rev-vdW-DF2//r²SCAN+rVV10 predicts that the reaction MoO2Cl2 → MoO2Cl* + Cl* at a full inhibitor layer of benzaldehyde (bound by benzaldehyde → benzaldehyde*; 2.2 per nm²), less one molecule per cell, on bare TiN(100) (1.78 nm² cell) (remark: not checked against measurements) has a transition-state energy (relative to the separated reactants) of -3.04 eV, an activation barrier (from the adsorbed state) of 1.01 eV, a shift of the transition-state energy by the inhibitor (inhibited less uninhibited surface, each at its best site) of 0.21 eV and a reaction energy (from the separated reactants to the adsorbed products) of -3.21 eV. transition-state theory on rev-vdW-DF2//r²SCAN+rVV10 gives the reaction F* + Hf(MeCp)2Me(OMe) → OMe* + Hf(MeCp)2MeF (Hf(MeCp)2Me(OMe) = methoxo(methyl)bis(methylcyclopentadienyl)hafnium) on amorphous HfO2 with 6.7 F per nm² (1.19 nm² cell, gas at 10 Pa) (remark: this method missed its lab check on sticking probabilities; one patch of a glass that a learned potential made; the saddle may be that of another motion; the slab has a lower form) a log10 of the net rate per site in s⁻¹, ignoring competing reactions (150 °C) of 2.9, a log10 of the net rate per site in s⁻¹, ignoring competing reactions (250 °C) of 2.3, a log10 of the net rate per site in s⁻¹, ignoring competing reactions (350 °C) of 1.2 and a log10 of the net rate per site in s⁻¹, ignoring competing reactions (450 °C) of 0.5. transition-state theory on rev-vdW-DF2//r²SCAN+rVV10 predicts that the reaction SiH3(NiPr2) → SiH2(NiPr2)* + H* (SiH3(NiPr2) = (diisopropylamino)silane) at a full inhibitor layer of aniline (bound by aniline → C6H6N* + ½ H2; 2.7 per nm²) on W(110) (clean surface) (supercell area 1.48 nm², p_gas = 10 Pa) (remark: not checked against measurements; a higher saddle may lie on the way; an unconfirmed saddle; assumes that the H is carried off; with estimated vibrations) has a log10 of the net rate per site in s⁻¹, ignoring competing reactions (150 °C) of 4.3, a log10 of the net rate per site in s⁻¹, ignoring competing reactions (250 °C) of 4.3 and a log10 of the net rate per site in s⁻¹, ignoring competing reactions (350 °C) of 4.3. transition-state theory on ωB97M-V//r²SCAN+rVV10 predicts that the reaction O-H* + Ru(tmm)(CO)3 → O-Ru(CO)3(tmm·H)* (Ru(tmm)(CO)3 = tricarbonyl(trimethylenemethane)ruthenium) at a full inhibitor layer of 1,3-diisopropylimidazol-2-ylidene (bound by IiPr + H* → C9H17N2*; 0.7 per nm²) on amorphous SiO₂ surface with an OH density of 4.1 nm⁻² (supercell area 1.45 nm², p_gas = 10 Pa) (remark: not checked against measurements; one patch of a glass that a learned potential made; the product can fall back, so it assumes a further step that takes 1 s; the slab has a lower form; with estimated vibrations) has a log10 of the net rate per site in s⁻¹, ignoring competing reactions (150 °C) of -7.7, a log10 of the net rate per site in s⁻¹, ignoring competing reactions (250 °C) of -6.8 and a log10 of the net rate per site in s⁻¹, ignoring competing reactions (350 °C) of -7.8.